DFT results

LaPdGe₂ (lanthanum palladium germanide) (#63), (001) facet, 8.8 Å thick by DFT (r2SCAN) -> workfunction 3.8 eV
TaHf2S4Te2 (Cm) by rVV10 -> density of states within about 0.4 eV of the Fermi energy 0.559 states/eV per atom
Ga₆AlP₃As₄ (#8) by DD-PBE0 -> computed largest gap near EF 1.577 eV, computed HOMO-LUMO gap 1.577 eV
Ru₄PdSi₅ (ruthenium palladium silicide) (#123) by DFT (r2SCAN) -> V/N 13 Å^3/atom
TiPt₂Cu intermetallic (#123), (110) facet, 4.6 Å thick by TM (remark: doubtful: it includes the strain energy of another functional's geometry) -> surface energy σ 1.9 J/m²
CaRuPtSi₂ (calcium ruthenium platinum silicide) (#119), Ge_Si, site fraction 1/10 by hybrid DFT (HSE06) -> density of states within about 0.4 eV of the Fermi energy 0.256 states/eV per atom
NaAuPbSe₂ (sodium gold lead selenide) (#2) by DFT (PBEsol) -> computed largest gap near EF 0.570 eV, computed HOMO-LUMO gap 0.570 eV
Hf₂Pt₂S₃Se₅ (#8), free-standing 2D crystal, 2-layer-thick film by rVV10 (remark: doubtful) -> E_vac − E_VBM 5.6 eV